* TiSi2 [Cmcm, #63], freestanding (001) thin film (t = 0.71 nm), 4 atomic layers: PBEsol on rescaled r2SCAN geometries (remark: this method missed its lab check on elements' work functions) work function 4.51 eV
* InGaZnO4 [P2/m, #10], gallium-on-zinc antisite defect paired with a zinc-on-gallium antisite defect, with its cations ordered, net spin 1 μB at charge +1 and 0 μB at charge 0, in a metastable form at charge 0: HSE06 + one-dimensional multiphonon theory (remark: from an extrapolated curve; such values missed their lab check badly, and real capture can be far faster) direct non-radiative multiphonon capture cross-section for holes at 300 K, defect initially in charge state 0 5.4e-16 cm², direct non-radiative multiphonon capture cross-section for holes at 150 K, defect initially in charge state 0 4.4e-16 cm², direct non-radiative multiphonon capture cross-section for holes at 450 K, defect initially in charge state 0 6.2e-16 cm², hole capture coefficient Cp at 300 K by direct multiphonon capture, initial charge state 0 4.4e-09 cm³/s, apparent activation energy Eσ for hole capture at charge 0, from the cross-section near 300 K 0.01 eV
* amorphous indium gallium zinc oxide with an atomic ratio of In:Ga:Zn = 1:1:4, Ga atom (bonded to 4 O; 3.83 Å from the defect) at an O vacancy with one H 4.2 Å away (charge -1; as H on metal; the missing O was bonded to 4 Zn; the metals nearest to the vacant site are Zn at 1.5 Å, Zn at 1.7 Å, In at 2.1 Å, Zn at 2.7 Å and Zn at 3.3 Å): r2SCAN (remark: such values missed their lab check; a learned potential made the glass; it may ionize in a larger cell; metals trap two of the electrons, and in HSE06 such forms are almost never as stable as charge +1) ⁷¹Ga QCC (C_Q) -14.3 MHz, ηQ 0.77
* Ta at the Σ3 (112) symmetric tilt boundary with a [1-10] tilt axis in fcc rhodium, substituting for Rh, 2.83 solute atoms per nm²: LAK + Landauer transport (remark: the same calculation in r2SCAN missed its lab check on pure metals' clean boundaries; the solute hardly binds there; the solute's site lies off the boundary plane; may not be converged) solute-induced increase in specific grain boundary resistance 0.136 fΩ m², area-specific resistance 0.484 fΩ m², mean electron reflection probability 53.0 %, G/A (Landauer) 1.095 ×10¹⁵ S/m²
* bare, unpassivated (-111) surface of the monoclinic polymorph of ZrO2, surface O atom (bonded to 2 Zr, and to Mg of the adsorbate; level with the adsorbate-free surface's top heavy atom) beside intact adsorbed MgCp2, coverage 0.75 per nm²: r2SCAN on r2SCAN+rVV10 geometries (remark: partly dissociated, with a bond stretched by over 18%) ground-state QTAIM charge of O -1.35 e, Bader charge of O with the core hole (hole charge included) -0.82 e
* polar orthorhombic HfO2 [Pca21, #29], carbon on the oxygen site paired with yttrium on the hafnium site, in its lowest form at each charge: r2SCAN (remark: not checked against measurements) relaxation volume in charge state +1 with the Fermi level at the valence band maximum 11.1 Å³, V_rel (q = +1, EF = CBM) 12.9 Å³, sensitivity of the defect formation energy to biaxial tensile strain in the (001) plane, charge state +1, electron chemical potential at the VBM -251 meV/%, strain coefficient of the formation energy for uniaxial stress along [100], tension positive, charge state q = +1, EF = VBM -13 meV/%
* Ge, substitutional carbon impurity paired with a substitutional phosphorus impurity, net spin 1 μB at charge 0 and 0 μB at charge -1: HISS (remark: the pair isn't bound at some charges; such values missed their lab check) vertical photoionization energy for electron emission from charge state -1 0.38 eV, vertical optical emission energy, defect to valence band, charge -1 before capture 0.68 eV, E_opt (vertical), hole photoionization to the valence band from charge 0 1.01 eV
* beta-Ga2O3, iron on the gallium site paired with indium on the gallium site, charge +1, spin 2, on the Ga site with 6 O at a mean 2.00 Å and the Ga site with 6 O at a mean 2.00 Å, about C1 symmetry, nucleus: Ga with 6 O at 1.91 to 2.13 Å, 3.03 Å from the atom with the most spin: HSE06 (remark: the ground state is unsure; the isotropic part lacks core polarization) isotropic hf interaction constant a of ⁶⁹Ga 10.8 MHz, ⁶⁹Ga anisotropic hyperfine parameter b (A∥ = a + 2b) 1.01 MHz
* C-for-Si substitution at the Si-terminated NiSi2(111)/Ta-terminated TaN(0001) (WC-type) CSL interface, substituting on the most open Si site, one solute atom per 0.88 nm², matched at 7:12 surface cells, rotated by 10.9°, TaN strained by -1% and -1%: r2SCAN (remark: not checked against measurements; an idealized interface, with no sites tried inside the TaN) segregation energy from its most stable form, off the lattice sites beside an empty Si site, in bulk NiSi2 (negative if bound) -0.91 eV
* α-cristobalite SiO2(101) at a hydroxyl coverage of 4.9 nm⁻² (one OH per silanol Si), reaction Ge-O-H* + AlMe3 → Ge-O-AlMe2* + CH4 (next cycle's ligand exchange; following O-H* + GeCl4 → O-GeCl3* + HCl and then O-GeCl3* + H2O → O-GeCl2(OH)* + HCl and then O-GeCl2(OH)* + H2O → O-GeCl(OH)2* + HCl and then O-GeCl(OH)2* + H2O → O-Ge(OH)3* + HCl; the grafted Ge is bonded to one O of the surface), 1.63 nm² cell: transition-state theory on r2SCAN+rVV10 (remark: this method missed its lab check on barriers) base-10 log of the elementary-step rate constant, in s⁻¹, from the adsorbed initial state at 100 °C 7.2, base-10 log of the elementary-step rate constant, in s⁻¹, from the adsorbed initial state at 200 °C 8.4, base-10 log of the elementary-step rate constant, in s⁻¹, from the adsorbed initial state at 300 °C 9.3, base-10 log of the elementary-step rate constant, in s⁻¹, from the adsorbed initial state at 400 °C 9.9
* fluorinated wurtzite ZnO(10-10) with 11.9 F per nm², O atom (bonded to H and C, and to Zn of the surface; donating an H bond to O) of intact adsorbed MeOH, coverage 0.75 per nm²: PBEsol ΔSCF on r2SCAN+rVV10 geometries (remark: its lab check passed, but had no case like this; the surface is metastable, as it has a lower form) O 1s binding energy (referenced to the vacuum level of the adsorbate-free surface, calibrated to one measured line) 538.96 eV, XPS chemical shift of O 1s from the substrate component 1.77 eV
* a-In-Zn-O (cation ratio In:Zn = 2:1), Zn atom (bonded to 4 O; 2.47 Å from the defect) (the lower in coupling of 2 such) at interstitial H (charge -1; as a hydroxyl; nearest metals Zn at 2.4 Å, Zn at 2.5 Å, Zn at 2.5 Å, Zn at 2.6 Å and In at 3.0 Å): HSE06 on r2SCAN geometries (remark: such values missed their lab check; a learned potential made the glass; it may ionize in a larger cell; metals trap two of the electrons, and in HSE06 such forms are almost never as stable as charge +1) ⁶⁷Zn quadrupole coupling constant (C_Q) -10.8 MHz
* ferroelectric LiTaO3, cobalt on the tantalum site: r2SCAN number of unpaired electrons (q = +4) 2, number of unpaired electrons (q = +1) 3, number of unpaired electrons (q = 0) 2, number of unpaired electrons (q = -1) 1, number of unpaired electrons (q = -3) 3, local magnetic moment on the Co atom in charge state +4, within its PAW sphere 1.30 Bohr magnetons
* gas-phase reaction Y(OMe)3 + H2O → Y(OH)(OMe)2 + MeOH: PBE0-D3(BJ) (remark: not checked against measurements) reaction entropy at 298 K and 1 bar 20 J/(mol K)
* amorphous SiOCN containing 11 atomic percent hydrogen (modeled as Si40O40N18C10H14), reaction Si-O + CH3OH → Si-OCH3 + H-O of one molecule with one Si-O bond, at one 1.63 Å bond picked for a low transition state, with the attacked Si bonded to 4 O, and the leaving O to 2 Si at an angle of 156° to the bond: r2SCAN+rVV10 (remark: this method missed its lab check on reaction energies; the glass is a bond-switching model) change in Gibbs free energy on reaction at 1 bar per gaseous species and 25 °C -0.27 eV, change in Gibbs free energy on reaction at 1 bar per gaseous species and 400 °C 0.43 eV, change in Gibbs free energy on reaction at 1 bar per gaseous species and 900 °C 1.30 eV
* interfacial In dangling bond backed by two P and one O, with Cl added, in HfO2 on In-terminated InP(001), 1.0 Å into the InP from interface 2, the lower cation-terminated (001) face of InP against HfO2: HISS (remark: one site in one model; shallow levels aren't counted; a lower structure may be missing; the passivant also bonds to other atoms) most stable defect charge state with the Fermi energy at the valence-band maximum of InP 2 e, charge state with the lowest formation energy for EF at the CBM of InP 0.00 e
* Si, substitutional arsenic impurity paired with a substitutional platinum impurity, in its lowest form at each charge: r2SCAN (remark: the spin is unsure) minimum principal component of the elastic dipole tensor, charge state -1, Fermi level at the valence band maximum (positive for expansion) -9.8 eV, P2 (principal elastic dipole components ordered P1 ≤ P2 ≤ P3, positive = expansive), q = -1, EF = E_VBM 4.6 eV, elastic dipole tensor, max. principal value (q = -1, EF at VBM, > 0 for expansion) 6.3 eV
* dissociation of adsorbed N(CH3)2 into adsorbed CH3NCH2 and H on the C-covered, Al-terminated Al3Ti(110) surface (11.4 C nm⁻²), 1.4 nm² cell: optB88-vdW//rev-vdW-DF2 (remark: the same calculation in rev-vdW-DF2 missed its lab check on clean surfaces' barriers; the surface itself rearranges; the barrier may be too high, as the path starts above the reactants' lowest state; may include a further rebuilding of the surface) reverse activation barrier from the separately adsorbed products 0.85 eV
* gaseous Mo(NtBu)2(OH)2, name: bis(tert-butylimido)dihydroxomolybdenum: G0W0@ωB97X-D3(BJ)//ωB97X-D3(BJ) (remark: not checked against measurements) binding energy of the occupied level numbered 7 from the HOMO, degenerate sets counted once 12.2 eV, binding energy of the occupied level numbered 8 from the HOMO, degenerate sets counted once 12.4 eV, binding energy of the occupied level numbered 9 from the HOMO, degenerate sets counted once 12.7 eV, binding energy of the occupied level numbered 10 from the HOMO, degenerate sets counted once 13.0 eV, binding energy of the occupied level numbered 11 from the HOMO, degenerate sets counted once 13.2 eV, binding energy of the occupied level numbered 12 from the HOMO, degenerate sets counted once 14.0 eV
* the reaction Ni(CH3)Cl* → NiCl* + CH3* on Ni(111): harmonic transition-state theory on rev-vdW-DF2 (remark: this method missed its lab check on barriers) log10 k_fwd (s⁻¹) at 200 °C 8.1, log10 k_fwd (s⁻¹) at 300 °C 8.9, log10 k_fwd (s⁻¹) at 400 °C 9.4, log10 of the backward rate constant in site⁻¹ s⁻¹ at 300 °C and unit coverages 10.3
* WN [Pm-3m, #221], one B atom captured by the N monovacancy, B next to 6 W: RPBE on rescaled r2SCAN geometries (remark: not checked against measurements; a site further from the vacancy may bind it more) binding energy of interstitial boron to the vacancy excluding ZPE (positive for attraction) -0.01 eV, Eb(B–vacancy) for interstitial B (positive = bound, incl. r²SCAN ZPE) -0.01 eV
* *CH3C(O)2CHC(CH3)O → *CH3C(O)2CHC(CH2)O + *H over Ir(100): r2SCAN+rVV10//rev-vdW-DF2 (remark: the same calculation in rev-vdW-DF2 missed its lab check) activation energy from the adsorbed reactant 0.31 eV
* Al3Nb [I4/mmm, #139], off-center H_Al, the 4d Al site, D022 structure: r2SCAN + defect scattering theory (remark: not checked against measurements; only the initial slope, as a whole at.% may add far less; another form may be the real one; another form has nearly the same energy) a-axis residual resistivity per atomic percent in the dilute limit 38.9 μΩ cm per at.%
* amorphous Ga-Zn oxide (Ga:Zn = 5:1), Ga atom (bonded to 5 O; 3.25 Å from the defect) at an O vacancy holding two H (charge +2; as one H on metal and a hydroxyl; the missing O was bonded to 3 Ga; nearest metals Ga at 1.8 Å, Ga at 2.0 Å, Ga at 2.2 Å, Ga at 3.1 Å and Zn at 3.6 Å): r2SCAN (remark: not checked against measurements; a learned potential made the glass; without the cell's charged background, about 0.2 eV higher per unit of positive charge; with the core hole its sign may differ) ΔEB(Ga 1s, initial state) with respect to the pristine-film Ga average 0.01 eV, defect-induced initial-state shift in the Ga 1s binding energy of the same atom 0.17 eV
* gaseous SiFBrI, name: bromofluoroiodosilyl radical: binary-encounter-Bethe (BEB) theory on G0W0 levels//ωB97X-D3(BJ) (remark: this method missed its lab check) σ_max (total electron-impact ionization) 13.3 Å²
* TaB2 [P6/mmm, #191], tin hopping between interstitial positions: RPBE on r2SCAN geometries (remark: not checked against measurements) migration energy in the (001) plane 2.03 eV, dissolution energy of Sn at the rate-limiting saddle point (reference: bulk tin) 14.99 eV, ΔE (true interstitial − most stable form, on a host atom's site) 1.19 eV, migration barrier for purely interstitial diffusion, without occupying a host lattice site 3.75 eV
* single O atom inserted into amorphous Ti42C17N41, in one cell, at the most stable site, with nearby atoms Ti 1.98, Ti 2.10, Ti 2.13, Ti 2.14 Å away, without zero-point energy: r2SCAN (remark: not checked against measurements; a most stable site has a host atom moved to another place, and a lower one may have been missed; a learned potential made the glass) dissolution energy per atom from gaseous triplet O2 at the most stable site -4.48 eV
* Ta2C [P-3m1, #164], germanium on the tantalum site: PBEsol on r2SCAN geometries (remark: not checked against measurements) dissolution energy of Ge with elemental bulk Ge and Ta as reference states 3.18 eV
* amorphous indium gallium zinc oxide with an atomic ratio of In:Ga:Zn = 3:2:1, In atom (bonded to 6 O; 3.16 Å from the defect) at an O vacancy holding two H (charge 0; as two H on metals; the missing O was bonded to 2 In and 2 Ga; nearest metals Ga at 1.6 Å, Ga at 1.9 Å, In at 2.9 Å, In at 3.4 Å and In at 3.5 Å): HSE06 on r2SCAN geometries (remark: such values missed their lab check, which had only other elements; a learned potential made the glass; includes a lasting rearrangement of the glass) ¹¹⁵In NMR quadrupolar coupling parameter C_Q -141 MHz
* a-Ga-Zn-O (cation ratio Ga:Zn = 1:1), O atom (bonded to 2 Ga and 1 Zn; to 2 Ga and 2 Zn without the defect; 3.03 Å from the defect) at an O vacancy (charge +2; the missing O was bonded to 1 Ga and 3 Zn; nearest metals Ga at 2.1 Å, Zn at 2.7 Å, Zn at 2.8 Å, Zn at 2.9 Å and Ga at 3.2 Å): r2SCAN (remark: such values missed their lab check; a learned potential made the glass; includes a lasting rearrangement of the glass) C_Q (e²qQ/h) of ¹⁷O 5.91 MHz, ηQ 0.60
* zinc-blende ZnS [F-43m], Ag on Zn's site next to interstitial H, in its lowest form at each charge: HSE06 (remark: not checked against measurements) relaxation volume in charge state +1 with the Fermi level at the valence band maximum 17.8 Å³, V_rel (q = +1, EF = CBM) 28.0 Å³, lowest (most negative or least positive) strain derivative of the formation energy among defect orientations, (001) biaxial tension, charge state +1, Fermi level at the valence band maximum -98 meV/%, maximum dE_f/dε over defect orientations for biaxial tensile strain in the (001) plane, q = +1, EF at the VBM -54 meV/%, minimum ∂E_form/∂ε over orientations, uniaxial tension along [110] with lateral relaxation, charge state +1, Fermi level at Ev -65 meV/%, maximum strain derivative of the defect formation energy over orientations, uniaxial tension along [110], charge state +1, Fermi level at the VBM -8 meV/%
* amorphous In-Ga-Zn oxide (In:Ga:Zn = 1:4:1), Zn atom (bonded to 5 O; 3.78 Å from the defect) at interstitial H (charge -1; as a hydroxyl; nearest metals Ga at 2.5 Å, In at 2.7 Å, In at 2.8 Å, In at 3.2 Å and Ga at 3.2 Å): LAK on r2SCAN geometries (remark: such values missed their lab check; a learned potential made the glass; metals trap two of the electrons, and in HSE06 such forms are almost never as stable as charge +1) ⁶⁷Zn quadrupole coupling constant (C_Q) -29.5 MHz